| Compound | Symmetry | Case | Method | Remark | Result |
|---|---|---|---|---|---|
| rutile SnO2 | - | nearest-neighbor N_{O}–Sb_{Sn} pair, charge +1, spin 1/2, about Cs symmetry, nucleus: O with 1 Sb at 2.00 Å and 2 Sn at 2.12 Å, 2.85 Å from the atom with the most spin, mean of 2 alike | r2SCAN on HSE06 geometries | - | electric quadrupole interaction constant eQV_zz/h of O-17 6.61 MHz; ∫(ρ↑ − ρ↓) dV over the atom's Voronoi cell 0.019 electrons |
| adsorbed Ni monomer on compressively strained Ir(111) (3%, biaxial) | - | - | r2SCAN+rVV10 | not checked against measurements | Ea for hopping along the fast-diffusion direction 0.239 eV |
| bare Ni(111) | - | surface Ni atom (bonded to H and 9 Ni; level with the adsorbate-free surface's top heavy atom; one of 2 alike) beside the adsorbed product of the step NH3 → NH2* + H* (NH3 dissociates at a bond to H), coverage 1.20 per nm² | RPBE ΔSCF on r2SCAN+rVV10 geometries | its calibration, in a metal, may not carry over; the product may have lower forms; about the mean of a spin-split line | Ni 2p3/2 binding energy (referenced to the Fermi level, calibrated to one measured line) 851.87 eV |
| pristine copper (111) substrate | - | F atom (bonded to Ga) of intact adsorbed GaF3, coverage 1.14 per nm² | RPBE ΔSCF on r2SCAN+rVV10 geometries | not checked against measurements | F 1s binding energy shift relative to F bonded to Ga in gas-phase GaF3 (work function of the adsorbate-free surface added) -4.80 eV |
| 4H-SiC | P63mc | interstitial Rh, 4H polytype, charge 0, spin 1/2, about C1 symmetry, nucleus: Si with 4 C at 1.85 to 2.03 Å and 1 Rh at 2.26 Å, 1.97 Å from the atom with the most spin | DD-PBE0 on HSE06 geometries | - | ∫(ρ↑ − ρ↓) dV over the atom's Voronoi cell 0.005 electrons |
| the reaction CH3CH(CH3)OH* → CH3CH(CH3)O* + H* on Pt(111) | - | - | optB88-vdW//rev-vdW-DF2 | the same calculation in rev-vdW-DF2 missed its lab check | forward activation barrier from the adsorbed reactant 0.86 eV; transition-state energy referenced to the vapour-phase reactant 0.04 eV |
| clean Ge(100)-p(2×2) surface with asymmetric dimers | - | Ta atom (bonded to 5 Cl, and to Ge of the surface) of intact adsorbed TaCl5, coverage 0.78 per nm² | r2SCAN+rVV10 | - | minimum Ta–Cl bond length 2.26 Å; max. Ta-Cl bond distance 2.67 Å; Ta–Ge bond length to the surface 2.73 Å; height z (z = 0 at the top heavy atom of the adsorbate-free surface) 2.3 Å |
| amorphous SiO2 surface with 4.1 OH groups per nm² | - | band of the rock of CH2 bonded to C and N (mixed with the rock of CH3 bonded to C; one mode per cell) at the reacting site after the step (O)2Hf(NEtMe)2* + H2O → (O)2Hf(NEtMe)(OH)* + HNEtMe (earlier: Hf(NEtMe)4 binds at O-H and loses NEtMe as HNEtMe, then the grafted group loses NEtMe as HNEtMe to another O-H), 1.5 nm² cell | rev-vdW-DF2 | such values missed their lab check in r2SCAN+rVV10; one small patch, and a learned potential made the glass; the product may have lower forms | harmonic wavenumber 779 1/cm |
| ordered Hf0.5Zr0.5O2 | Pc, No. 7 | nearest-neighbor Sr_{Hf}–W_{Hf} pair, polar orthorhombic phase, Hf and Zr in alternate (001) planes, charge +1, spin 1/2, about C1 symmetry, nucleus: Zr with 7 O at 2.03 to 2.29 Å, 4.02 Å from the atom with the most spin | PBEsol on HSE06 geometries | this charge is never the stable one | ⁹¹Zr quadrupole coupling constant CQ 21.8 MHz; ∫(ρ↑ − ρ↓) dV over the atom's Voronoi cell 0.010 electrons |
| Mg substituting for S in free-standing monolayer 2H-MoS2 | - | - | dielectric-dependent range-separated hybrid r2SCAN | - | most stable charge state for EF at midgap 0.00 e; most positive stable charge state 1 e; q_min (stable charge states) -1 e |
| I loss from SiI3N(CH3)2* to give SiI2N(CH3)2* and I* on the Si-terminated (210) facet of HfSi (axis convention b < c < a) | - | - | RPBE//rev-vdW-DF2 | an adsorbate has partly split; it probably has a faster way to split; further bonds break past the saddle | forward activation barrier from the adsorbed reactant 0.13 eV |
| bare CoSi2(111), ending in a Si-Co-Si trilayer | - | surface Si atom (bonded to 3 Co and 3 Si, and to Ta of the adsorbate; level with the adsorbate-free surface's top heavy atom) beside intact adsorbed TaF5, coverage 0.91 per nm² | r2SCAN ΔSCF on r2SCAN+rVV10 geometries | its lab check passed, but had no case like this; partly dissociated, with a bond stretched by over 18% | Si 2p3/2 binding energy (referenced to the Fermi level, calibrated to one measured line) 98.65 eV; ΔEB(Si 2p3/2) relative to the substrate line -0.74 eV; Si 2p3/2 XPS shift due to initial-state effects, measured from the substrate's own peak -0.46 eV; final-state component of the Si 2p3/2 CLS (referenced to the substrate line) -0.28 eV |
| pristine iron (100) surface | - | recoil ejection of Fe from the surface, kick along the outward normal to the Fe atom, which has 9 Fe-Fe bonds to the surface and is outermost, 0.65 nm² cell at 0 K, one trajectory after a recoil of 5.865 eV | r2SCAN molecular dynamics | - | maximum force opposing ejection of the Fe atom 2.39 eV/Å; outward z-displacement of Fe at max. force 1.12 Å; polar emission angle as the Fe comes clear of the surface 1 deg; lateral kinetic energy of the Fe atom as it clears the surface 0.00 eV; kinetic energy of the substrate when Fe clears the surface 0.14 eV; largest substrate-atom displacement u_max at the instant the emitted Fe gets clear 0.21 Å |
| SiO2 (amorphous) on Ga2O3(-201) (β phase) | - | interstitial H (charge +1; 0.3 Å into the β-Ga2O3 from the interface; nearest its centre are H at 0.0 Å, O at 1.0 Å and Ga at 2.6 Å) in a stack | PBEsol on HSE06 geometries | atoms' shifts narrowly missed their lab check; one small model of the interface; a lower structure may be missing | initial-state O 1s binding energy shift due to the defect, for a single atom 1.0 Å from the defect centre 2.27 eV; initial-state Ga 2p BE shift due to the defect for the atom with the lower of 2 distinct values 2.6 Å from its center 0.70 eV; defect-induced initial-state Ga 2p binding-energy shift for one atom 2.6 Å from the defect center (higher-valued of 2 site types at that distance) 0.84 eV; initial-state Ga 2p binding energy shift due to the defect, for a single atom 2.7 Å from the defect centre 0.72 eV; defect-induced initial-state O 1s binding-energy shift averaged over 2 atoms 2.9 Å from the defect center 0.50 eV; defect-induced initial-state O 1s binding-energy shift averaged over 3 atoms 3.0 Å from the defect center 0.44 eV |
| the reactant complex of the gas-phase ligand exchange Co(tmeda)Cl2 + SiH2I2 → Co(tmeda)ClI + SiH2ClI | - | quartet; tmeda: tetramethylethylenediamine | ωB97X-D3(BJ) | - | Co–Cl distance (bond broken in the reaction) 2.23 Å; bond order (Mayer) of the Co–Cl bond broken on going from reactants to products 0.78; Si–I distance (bond broken in the reaction) 2.42 Å; bond order (Mayer) of the Si–I bond broken on going from reactants to products 1.10; r(Co–I) for the bond made in the reaction 3.75 Å; Mayer bond order of the Co–I bond formed in the reaction 0.05 |
| amorphous InGaZnO4 with a surface OH density of 6.9 nm⁻² | - | Zr atom (in C7H12NOZr; bonded to O, N and 5 C, and to 2 O of the surface) of the adsorbed product of the step O-Zr(C5H5)(NMe2)2* + H2O → O-Zr(C5H5)(NMe2)(OH)* + HNMe2 (earlier: ZrCp(NMe2)3 binds at O-H and loses NMe2 as HNMe2), coverage 0.86 per nm² | PBEsol ΔSCF on r2SCAN+rVV10 geometries | its lab check passed, but had no case like this; one small patch, and a learned potential made the glass; the surface is metastable, as it has a lower form; its calibration, in a metal, may not carry over; the product may have lower forms; less sure for a transition metal in a compound | BE(Zr 3d5/2) relative to E_vac of the surface prior to adsorption (single-line experimental calibration) 185.66 eV |
| outward P diffusion step at the TiSi(210) surface terminated by Si and Ti | - | axes b < c < a, 1.0 P atoms/nm², from its most stable site 2.15 to 4.3 Å deep to that up to 2.15 Å deep | r2SCAN+rVV10 on rescaled rev-vdW-DF2 geometries | not checked against measurements; metastable, as a structure with a displaced host atom lies over 1 eV lower; the saddle leads to a state with a displaced host atom; not the effective barrier, as the route passes a lower minimum that would trap the atom | energy of the saddle point relative to the starting site, without zero-point energy 0.90 eV |
| gaseous WCl5(OtBu) | - | name: (tert-butoxo)pentachlorotungsten | PBE0-D3(BJ)//ωB97X-D3(BJ) | not checked against measurements; the ion is at best metastable | adiabatic ionization potential 9.34 eV |
| a-GaZnO (Ga:Zn = 1:2) | - | Ga atom (neighbours O at 1.85, 1.86 and 1.93 Å; H at 1.57 Å; nearest metal Zn at 3.02 Å; 1.57 Å from the defect) at an O vacancy holding two H (charge 0; as two H on metals; the missing O was bonded to 1 Ga and 3 Zn; nearest metals Ga at 1.7 Å, Zn at 2.2 Å, Zn at 2.4 Å, Zn at 2.5 Å and Zn at 3.3 Å) | LAK on r2SCAN geometries | such values missed their lab check; a learned potential made the glass; includes a lasting rearrangement of the glass | ⁷¹Ga QCC (C_Q) 19.7 MHz; quadrupolar asymmetry parameter ηQ 0.83 |
| CdTe | F-43m, No. 216 | in shear on (001) along [100], other stresses relaxed | PBEsol | - | Cauchy shear stress at 1.4% shear strain 0.28 GPa; Cauchy shear stress at 3.5% shear strain 0.69 GPa; Cauchy shear stress at 7% shear strain 1.40 GPa; Cauchy shear stress at 10.5% shear strain 2.09 GPa; Cauchy shear stress at 14% shear strain 2.77 GPa; Cauchy shear stress at 17.5% shear strain 3.45 GPa |
| hydroxylated monoclinic-phase HfO2 (-111), OH site density 2.3 per nm² terminal plus 2.3 per nm² bridging | - | reaction O-W(NtBu)2(NMe2)* + H2O → O-W(NtBu)2(OH)* + HNMe2 (co-reactant's ligand exchange; following O-H* + W(NtBu)2(NMe2)2 → O-W(NtBu)2(NMe2)* + HNMe2; the grafted W is bonded to two O of the surface), 1.31 nm² cell | transition-state theory on HSE06-D3(BJ)//r2SCAN+rVV10 | r2SCAN+rVV10 missed its lab check on barriers; a higher saddle may lie on the way; the barrier may be largely the molecule's release from another site | log10 r (r in s⁻¹ per free site), from the gas phase at 1 Torr and 300 °C -5.4; log10 r (r in s⁻¹ per free site), from the gas phase at 1 Torr and 400 °C -4.1; log10 of the rate coefficient in s⁻¹ for crossing the barrier out of the adsorbed state at 100 °C -14.3; log10 of the rate coefficient in s⁻¹ for crossing the barrier out of the adsorbed state at 200 °C -8.3; log10 of the rate coefficient in s⁻¹ for crossing the barrier out of the adsorbed state at 300 °C -4.4; log10 of the rate coefficient in s⁻¹ for crossing the barrier out of the adsorbed state at 400 °C -1.6 |
| decomposition of adsorbed Ni(PF3)4 to adsorbed Ni(PF3)3 and adsorbed PF3 on Ni/Si-terminated NiSi(111) | - | - | harmonic transition-state theory on RPBE//rev-vdW-DF2 | - | log10 of the reactive uptake coefficient per gas-surface collision at T = 300 °C -21.8 |
| gas-phase protolysis Mo(CH2CHCH2)Cp(CO)2 + (CH3)3CNH2 → Mo((CH3)3CNH)Cp(CO)2 + CH3CHCH2 | - | - | ωB97M-V//ωB97X-D3(BJ) | this method missed its lab check on transition metals' reaction enthalpies | enthalpy change from reactants to products at 298 K 45.3 kJ/mol; Gibbs free energy of reaction at 100 °C and 1 bar 40.0 kJ/mol; Gibbs free energy of reaction at 200 °C and 1 bar 39.2 kJ/mol; Gibbs free energy of reaction at 300 °C and 1 bar 38.7 kJ/mol; Gibbs free energy of reaction at 400 °C and 1 bar 38.2 kJ/mol |
| non-crystalline Ga2O3 | - | O atom (of a hydroxyl; neighbours Ga at 2.05 Å (which has 6 O), Ga at 2.12 Å (5 O), Ga at 2.19 Å (5 O); H at 0.979 Å; 0.98 Å from the defect) at interstitial H (charge +1; as a hydroxyl; nearest metals Ga at 2.5 Å, Ga at 2.5 Å, Ga at 2.6 Å, Ga at 2.8 Å and Ga at 2.8 Å) | LAK on r2SCAN geometries | such values missed their lab check; a learned potential made the glass | ¹⁷O quadrupole coupling C_Q (eQV_zz/h) -5.47 MHz; quadrupolar asymmetry parameter ηQ 0.20 |